Computed values

| Crystal | Space group | Case | Theory | Remark | Result |
|---|---|---|---|---|---|
| production of NH2⁻ plus Ge(NH2)2 by dissociative attachment of a free electron to vapor-phase Ge(NH2)3 | - | - | r2SCAN-D4//ωB97X-D3(BJ) | not checked against measurements | Eth (thermochemical, 0 K) 0.96 eV |
| clean TiN(100) | - | reaction Ru(tmm)(CO)3 → Ru(tmm)(CO)2* + CO* (Ru(tmm)(CO)3 = tricarbonyl(trimethylenemethane)ruthenium) at a full inhibitor layer of pyrrole (bound by pyrrole → C4H4N* + ½ H2; 3.9 per nm²), less one molecule per cell,, A = 1.78 nm², P = 10 Pa | transition-state theory on rev-vdW-DF2//r2SCAN+rVV10 | not checked against measurements; no saddle was found; the inhibitors move aside, over an unknown barrier; the product can fall back, so it assumes a further step that takes 1 s; the products lie above the transition state; with estimated vibrations | log10(r_net / s⁻¹) per site at 150 °C, competing reactions neglected -17.8; log10(r_net / s⁻¹) per site at 250 °C, competing reactions neglected -17.0; log10(r_net / s⁻¹) per site at 350 °C, competing reactions neglected -16.4 |
| gaseous MgH(iPr) | - | name: hydrido(isopropyl)magnesium | ωB97M-V without VV10//ωB97X-D3(BJ) | - | molecular dipole moment 0.53 D |
| OH overlayer on CsCl-structured RuSi(110) with both Ru and Si exposed | - | 0.97 nm² of surface per periodic cell | rev-vdW-DF2 | at best metastable in rev-vdW-DF2; lies above a mixture of thinner and denser layers in rev-vdW-DF2 | work function Φ at 12.3 nm⁻² 4.57 eV; mean net charge per adsorbate from Bader analysis, coverage 12.3 per nm² -0.73 e |
| amorphous mixed oxide of indium, gallium and zinc in the atomic proportions 1:4:1 | - | O atom (neighbours Zn at 1.84 Å (which has 4 O), Ga at 1.92 Å (5 O), Ga at 1.93 Å (5 O); 2.4 Å from the defect) at interstitial H (charge -1; as H on metal; nearest metals Ga at 1.6 Å, Ga at 2.5 Å, In at 2.7 Å, Ga at 2.9 Å and Ga at 3.4 Å) | r²SCAN | such values missed their lab check; a learned potential made the glass; usually not the lowest form at this charge | C_Q(¹⁷O) 5.27 MHz; ηQ 0.23 |
| 3C-silicon carbide | F-43m | lanthanum on the carbon site, charge state +3, La relaxed off-center | r²SCAN | - | on-site force constant of La along the softest direction 8.9 eV/Å²; La self-force constant in the principal direction of intermediate stiffness 22.0 eV/Å²; on-site force constant of La along the stiffest direction 30.3 eV/Å² |
| clean Cu2O(111) | - | surface Cu atom (bonded to O, and to Cl of the adsorbate; 0.7 Å below the adsorbate-free surface's top heavy atom; one of 3 alike) beside the adsorbed product of the step HfCl4 → HfCl3* + Cl*, adsorbed at a surface density of 0.81 × 10¹⁴ per cm² | PBEsol ΔSCF on r2SCAN+rVV10 geometries | its lab check passed, but had no case like this; another termination may be more stable; the surface is metastable, as it has a lower form; the product may have lower forms; less sure, as electrons probably drifted into a level that the hole pulls down; less sure for a transition metal in a compound | Cu 2p3/2 binding energy shift relative to the substrate peak -0.06 eV |
| uncharged aqueous species [GeCl3(OH)] | - | tetrahedral shape, 2S + 1 = 1 | ωB97M-V/SMD//B3LYP-D4 with no outer waters | - | IAO charge on Ge 1.27 e; IAO charge per coordinated Cl (avg.) -0.29 e; hydroxo ligand charge q(OH) from IAO population analysis -0.40 e; maximum hydrogen IAO charge 0.433 e |